Calculated properties

| compound | system | method | remark | energy barrier for the surface reaction from the adsorbed initial state [eV] |
|---|---|---|---|---|
| the reaction (CH3)3CNH* → (CH3)3CN* + H* on Mo(110) | - | RPBE//rev-vdW-DF2 | - | 0.35 |
| c-[C(C(C)(CH3))CCC(CH2)CHCH]* → c-[C(C(C)(CH3))CCC(CH)CHCH]* + H* on Ru(0001) | - | RPBE//rev-vdW-DF2 | - | 0.89 |
| conversion of the ring species cyclo[CCH2CH2CHCHCH2CH2CH]* to cyclo[CCH2CH2CHCHCHCH2CH]* with release of H* onto Rh(211) | - | optB88-vdW//rev-vdW-DF2 | the same calculation in rev-vdW-DF2 missed its lab check | 0.49 |
| reaction SiCH3* → CH3* + Si* on Si-terminated tetragonal MoSi2(112) | - | RPBE//rev-vdW-DF2 | the surface itself rearranges | 1.05 |
| reaction Co(iPr-dad)2* → Co(CH3CH(CH3)NCHCHNC(CH3)CH3)(iPr-dad)* + H* on Al/Co-terminated CoAl(110) | iPr-dad: 1,4-diisopropyl-1,4-diazabutadiene | r2SCAN+rVV10//rev-vdW-DF2 | the same calculation in rev-vdW-DF2 missed its lab check; the energy of spin polarization is rev-vdW-DF2's; the program warned about an electronic state; the slab's lower magnetic state isn't used | 0.14 |
| reaction Cu(iPr-amd)* → Cu(CH3CH(CH2)NC(CH3)NCH(CH3)CH3)* + H* on Al-terminated θ-CuAl2(001) precovered with 21.9 Cu per nm² | 1.83 nm² cell, iPr-amd: N,N'-diisopropylacetamidinate | rev-vdW-DF2 | this method missed its lab check on clean surfaces' barriers; the surface itself rearranges; the layer rearranges into a lower form than its reference; counts from the reactant's rearranged layer; the top may be too high, as its layer is in a higher form than the reactant's; the layer is metastable | 1.27 |
| the reaction CH3CH(CH3)C(CH3)CH3* → CH3C(CH3)C(CH3)CH3* + H* on Al-terminated RuAl(100) | - | RPBE//rev-vdW-DF2 | - | 1.01 |
| COOH(ads) → CO2(ads) + H(ads) on Si-terminated C54-phase TiSi2(111) | - | RPBE//rev-vdW-DF2 | - | 0.94 |
| reaction Ir(acac)(CO)* → Ir(acac)* + CO* on Ir(111) | acac: acetylacetonate | rev-vdW-DF2 | this method missed its lab check | 0.33 |
| the reaction Ti(N(CH3)2)Cp(NH)* → Ti(HN(CH3)2)CpN* on N/Ti-terminated TiN(100) | - | RPBE//rev-vdW-DF2 | further bonds break past the saddle | 2.33 |
| transfer of one H atom from adsorbed cyclo[CCHCHCHCH] to the surface, giving cyclo[CCCHCHCH]*, on the silicon-terminated (111) facet of CoSi2 | - | RPBE//rev-vdW-DF2 | - | 1.00 |